Computed values

- reaction Mo((CH3)3CN)2(N(CH3)2)2* + H* → Mo((CH3)3CN)2(N(CH3)2)* + HN(CH3)2* on Mo(111): RPBE//rev-vdW-DF2 (remark: only an estimate, as no saddle converged; the top lies below the separated reactants or products) barrier height from the separately adsorbed reactants -0.01 eV
- the reaction NH3* + Br* → NH2* + HBr* on Al/Sc-terminated Al3Sc(111): optB88-vdW//rev-vdW-DF2 (remark: the same calculation in rev-vdW-DF2 missed its lab check) barrier height from the separately adsorbed reactants 1.59 eV
- reaction Ir(EtCp)(CO)2* + O* → Ir(CO)2* + cyclo[C(CH2CH3)(O)CHCHCHCH]* on Ir(111): optB88-vdW//rev-vdW-DF2 (remark: the same calculation in rev-vdW-DF2 missed its lab check; the saddle is only one stage's, and another may be higher; a lower path, on which other bonds change too, may exist; a much lower path may exist; DFT didn't follow the whole path) barrier height from the separately adsorbed reactants 1.57 eV
- dehydrogenation of CH3OH* to CH3O* by adsorbed N,N'-dimethylacetamidinate to form the adsorbed amidine on Rh(111), HMe-amd: N,N'-dimethylacetamidine, Me-amd: N,N'-dimethylacetamidinate: optB88-vdW//rev-vdW-DF2 (remark: the same calculation in rev-vdW-DF2 missed its lab check) barrier height from the separately adsorbed reactants 0.18 eV
- the reaction CH2C* + O* → CHC* + OH* on Co(0001): RPBE//rev-vdW-DF2 barrier height from the separately adsorbed reactants 1.51 eV
- surface reaction H2O(ads) + I(ads) → HI(ads) + OH(ads) on Al/Co-terminated CoAl(110): RPBE//rev-vdW-DF2 barrier height from the separately adsorbed reactants 1.55 eV
- acac(ads) + CH3CH2OH(ads) → Hacac(ads) + CH3CH2O(ads) on Ru(0001), Hacac: acetylacetone (enol), acac: acetylacetonate: optB88-vdW//rev-vdW-DF2 (remark: the same calculation in rev-vdW-DF2 missed its lab check) barrier height from the separately adsorbed reactants 0.11 eV
- C2H5* + O* → CH3CH* + OH* on Ni(111): optB88-vdW//rev-vdW-DF2 (remark: the same calculation in rev-vdW-DF2 missed its lab check) barrier height from the separately adsorbed reactants 1.23 eV
- the reaction CH3O* + NH3* → CH3OH* + NH2* on N-terminated ε-TaN(10-11): rev-vdW-DF2 (remark: this method missed its lab check) barrier height from the separately adsorbed reactants 1.31 eV
- Al(CH3)3F + TiF3 → Al(CH3)2F + Ti(CH3)F3 reaction with all species adsorbed on Al-terminated Al3Ti(110): rev-vdW-DF2 (remark: this method missed its lab check) barrier height from the separately adsorbed reactants 0.13 eV
- Al(N(CH3)2)3* + TiI4* → Al(N(CH3)2)3I* + TiI3* on the Al-terminated γ-TiAl(110) surface: rev-vdW-DF2 (remark: this method missed its lab check; an adsorbed state has a lower form, perhaps behind a barrier; the program warned about an electronic state; close to its periodic image, so may depend on the cell's size; a lower minimum lies just before the saddle; the top lies below the separated reactants or products) barrier height from the separately adsorbed reactants -0.60 eV
- the reaction Mo(N(CH3)2)2* + H* → Mo(N(CH3)2)* + HN(CH3)2* on Si-terminated tetragonal MoSi2(112): optB88-vdW//rev-vdW-DF2 (remark: the same calculation in rev-vdW-DF2 missed its lab check) barrier height from the separately adsorbed reactants 1.78 eV
- reaction Si2H6* + I* → SiH3SiH2* + HI* on Si-terminated TaSi2(10-12) precovered with 6.5 I per nm², lateral cell area: 1.53 nm²: rev-vdW-DF2 (remark: this method missed its lab check on clean surfaces' barriers; the surface itself rearranges; an adsorbed state may be short-lived; the barrier may be too high, as the path starts above the reactants' lowest state; the layer rearranges into a higher form than its reference, and a lower one may exist; the search may have missed a lower arrangement of the layer; only an estimate, as no saddle converged) barrier height from the separately adsorbed reactants 2.73 eV, activation energy of the reverse reaction from the separately adsorbed products 1.93 eV